According to PBEsol on HSE06 geometries, a Ta_Zr-O_i pair in baddeleyite (ZrO2) (charge 0, spin 1/2, about C1 symmetry, nucleus: O with 2 O at 2.03 to 2.30 Å and 3 Zr at 2.11 to 2.38 Å, part of the defect and with the most spin) (remark: this charge is never the stable one) has an isotropic hyperfine parameter a for ¹⁷O of -38.5 MHz, an axial component of the ¹⁷O hyperfine tensor, (A∥ − A_iso)/2 of -82.4 MHz, an eQV_zz/h at the ¹⁷O nucleus of -6.78 MHz and a local spin population from Voronoi analysis of 0.522 electrons.
According to PBEsol on HSE06 geometries, a Ca_Al-Y_Al pair in alpha-Al2O3 (charge 0, spin 1/2, about C1 symmetry, nucleus: O with 2 Al at 1.84 to 1.91 Å, 1 Y at 2.10 Å and 1 Ca at 2.23 Å, 2.26 Å from the atom with the most spin) has an isotropic hyperfine parameter a for ¹⁷O of -37.4 MHz, an axial component of the ¹⁷O hyperfine tensor, (A∥ − A_iso)/2 of -40.8 MHz and a local spin population from Voronoi analysis of 0.256 electrons.
According to DD-PBE0 on HSE06 geometries, a Nb_Hf-O_i pair in monoclinic HfO2 (charge -2, spin 1/2, about C1 symmetry, nucleus: O with 1 Nb at 2.03 Å, 3 Hf at 2.11 to 2.82 Å and 1 O at 2.31 Å, 2.03 Å from the atom with the most spin) has an isotropic hyperfine parameter a for ¹⁷O of 0.91 MHz, an axial component of the ¹⁷O hyperfine tensor, (A∥ − A_iso)/2 of -4.02 MHz, an eQV_zz/h at the ¹⁷O nucleus of -2.08 MHz and a local spin population from Voronoi analysis of 0.023 electrons.
At the PBEsol on HSE06 geometries level, Sc on Hf's site next to a vacancy of O in HfZrO4 (space group Pc) (polar orthorhombic phase, Hf and Zr in alternate (001) planes, charge 0, spin 1/2, on the O site with 2 Hf and 1 Zr at a mean 2.11 Å, about C1 symmetry, nucleus: O with 2 Hf at 2.09 to 2.34 Å and 2 Zr at 2.18 to 2.22 Å, 2.22 Å from the atom with the most spin) shows an isotropic hyperfine parameter a for ¹⁷O of -9.42 MHz, an axial component of the ¹⁷O hyperfine tensor, (A∥ − A_iso)/2 of -3.56 MHz and a local spin population from Voronoi analysis of 0.061 electrons.
At the HSE06 level, a Li_Ga-N_O pair in β-Ga2O3 (space group C2/m, no. 12) (charge 0, spin 1/2, on the O site with 3 Ga at a mean 1.91 Å and the Ga site with 6 O at a mean 2.00 Å, about C1 symmetry, nucleus: O with 3 Ga at 1.83 to 1.94 Å, 2.83 Å from the atom with the most spin) shows an isotropic hyperfine parameter a for ¹⁷O of -6.69 MHz, an axial component of the ¹⁷O hyperfine tensor, (A∥ − A_iso)/2 of -3.25 MHz, an eQV_zz/h at the ¹⁷O nucleus of 6.73 MHz, an asymmetry of the EFG tensor of 0.06, a local spin population from Voronoi analysis of 0.017 electrons and an atomic s spin population ρs (PAW sphere) of 0.001 electrons.